DFT results

HSE06 on r2SCAN geometries run on InGaZnO₄ quenched into the amorphous state at 270 K ps⁻¹, O atom (bonded to 1 In, 1 Ga and 1 Zn; 2.58 Å from the defect) at interstitial H (charge -1; as H on metal; nearest metals Zn at 1.6 Å, In at 1.8 Å, Zn at 3.0 Å, Ga at 3.2 Å and In at 3.3 Å) (remark: such values missed their lab check; a learned potential made the glass; usually not the lowest form at this charge; includes a lasting rearrangement of the glass) finished: C_Q(¹⁷O) = 5.64 MHz